DFT results

N impurity in the Σ19 (116)[11̄0] symmetric tilt boundary of bcc tungsten, with 1.62 solute atoms per square nanometre
functional: PBEsol
remark: the same calculation in r2SCAN missed its lab check
segregation energy from its most stable site in bulk W (negative if bound) (most stable site): -2.69 eV

Cl diffusion along the coincidence interface of W(001) with TiN(001), lattices matched 8:9 by surface cells, in-plane rotation 45°, TiN lattice strained to fit by -0.2% and -0.2%
functional: r2SCAN
remark: this method missed its lab check; an idealized interface
segregation energy from its most stable site in bulk W (negative if bound): -4.16 eV